Computed values

With RPBE//rev-vdW-DF2, we obtain for MoOBr$_{2}$* → MoBr$_{2}$* + O* on the Mo/Si-terminated (110) surface of tetragonal MoSi$_{2}$ (remark: this method puts whole depositions too far uphill) an energy of reaction with all species adsorbed separately of 0.18 eV.
Calculations on SiH$_{4}$* → SiH$_{3}$* + H* over Si-terminated CoSi$_{2}$(111) in the presence of 0.7 iPr-DAD per nm² (1.49 nm² cell, iPr-dad: 1,4-diisopropyl-1,4-diazabutadiene) with RPBE//rev-vdW-DF2 (remark: not checked against measurements) yield an energy of reaction with all species adsorbed separately of -0.82 eV.
With RPBE//rev-vdW-DF2, we obtain for cyclo[C(CH$_{2}$CH$_{3}$)(SiCl$_{2}$)CHCHCHCH]* dissociating to (EtCp)* + SiCl$_{2}$* on the nickel/silicon-terminated NiSi(010) surface (axes b < a < c) (remark: not checked against measurements; may include a sideways shift of the top layer, which this method favours) an energy of reaction with all species adsorbed separately of -0.33 eV.
Calculations on dissociation of adsorbed AlClI$_{2}$ into AlI$_{2}$* and Cl* on Al-terminated Ni$_{2}$Al$_{3}$(10$\bar{1}$1) with r²SCAN+rVV10//rev-vdW-DF2 (remark: this method puts whole depositions too far uphill) yield an energy of reaction with all species adsorbed separately of 0.16 eV.
Calculations on the reaction Ga(C2H5)3(g) + NH2* → NH(Ga(C2H5)2)* + C2H6(g) (exchange with a surface group; the two bonds swap partners) at a surface In atom on otherwise hydrogen-covered InN(0001) surface (H on three top atoms in four, a neighbouring In bears H, 1.30 nm² cell) with r²SCAN+rVV10 (remark: not checked against measurements; the surface rearranged as it relaxed) yield a reaction energy ΔE, separated reactants → separated products of -1.04 eV, a reaction energy from separated reactants to adsorbed products, before desorption of -1.53 eV and a ΔE$_{des}$ of the gaseous product of 0.49 eV.
With rev-vdW-DF2, we obtain for the reaction C2H6* → C2H5* + H* on Al-terminated NiAl(100) (remark: not checked against measurements) an energy of reaction with all species adsorbed separately of -0.63 eV.
Calculations on the etch step *OH + *OH → *O + H2O(g) (H2O forming from OH and a neighbouring OH; once the site has reacted with 2 HCl) on pristine bixbyite Y$_{2}$O$_{3}$(111) (1.94 nm² cell) with rev-vdW-DF2//r²SCAN+rVV10 (remark: not checked against measurements; other bonds change too; the initial surface may have a lower form) yield a reaction energy (to the separated products, at the best site found) of 2.75 eV.
With r²SCAN+rVV10//rev-vdW-DF2, we obtain for TiF$_{3}$(ads) → TiF$_{2}$(ads) + F(ads) on C54-TiSi$_{2}$(131) (Si/Ti termination, a < b < c) (remark: this method puts whole depositions too far uphill) an energy of reaction with all species adsorbed separately of 0.02 eV.
With rev-vdW-DF2, we obtain for HfBr* + H* ⟶ Hf* + HBr* over the Si termination of HfSi(210) (axes b < c < a) (remark: this method puts whole depositions too far uphill) an energy of reaction with all species adsorbed separately of 2.43 eV.
Calculations on the reaction Si-H + HBr → Si-Br + H2 of one molecule with one Si-H bond in hydrogenated amorphous silicon, with 10% H (modelled as H12Si108) (at one 1.5 Å bond picked for a low product, with the attacked Si bonded to 1 H and 3 Si, and the leaving H to 1 Si) with PBE0-D3(BJ) on r²SCAN+rVV10 geometries (remark: the same calculation in r2SCAN+rVV10 missed its lab check on reaction energies; a learned potential made the glass; some cells of the glass have a lower form) yield a reaction energy ΔE (from the isolated molecule and bare glass, byproduct released as gas, negative if favorable) of -1.07 eV.
Calculations on CH$_{3}$OH* → CH$_{2}$OH* + H* on Rh(211) at a MeCp precoverage of 1.7 nm⁻² (1.78 nm² cell) with r²SCAN+rVV10//rev-vdW-DF2 (remark: not checked against measurements; the layer has a lower arrangement that the search missed; the slab's lower magnetic state isn't used) yield an energy of reaction with all species adsorbed separately of -0.45 eV.
Calculations on the reaction La-O + CH3OH → La-OCH3 + H-O of one molecule with one La-O bond in amorphous LaAlO$_{3}$ network (at one 2.33 Å bond picked as typical, with the attacked La bonded to 7 O, and the leaving O to 1 Al and 2 La at angles of 98° and 131° to the bond) with PBE0-D3(BJ) on r²SCAN+rVV10 geometries (remark: the same calculation in r2SCAN+rVV10 missed its lab check on reaction energies; a learned potential made the glass; other bonds change too; the search is unsure in glasses with a metal; the attacked bond doesn't fully break; includes a lasting rearrangement of the glass) yield a net reaction energy E$_{rxn}$ (reference: molecule in vacuum and empty glass matrix, negative values favorable) of 1.04 eV.